| Crystal | Space group | System | Functional | Remark | Result |
|---|---|---|---|---|---|
| In<sub>2</sub>GaP<sub>3</sub> (indium gallium phosphide) | Cm | - | GGA-PBEsol | - | reciprocal of the direction-averaged inverse hole effective mass 0.145 m_0 |
| InScN<sub>2</sub> (indium scandium nitride) | P3m1 | - | DFT-LDA | doubtful | reciprocal of the direction-averaged inverse hole effective mass 0.647 m_0 |
| CuAu-ordered Ga2PAs | P-4m2 | - | PBE+SOC | - | mean atomic volume 22.6 Å³/atom |
| YGe<sub>3</sub> (yttrium germanide) | Cmcm | (001)-plane biaxial strain: -2% | r²SCAN | - | mean atomic volume 20.1 Å³/atom |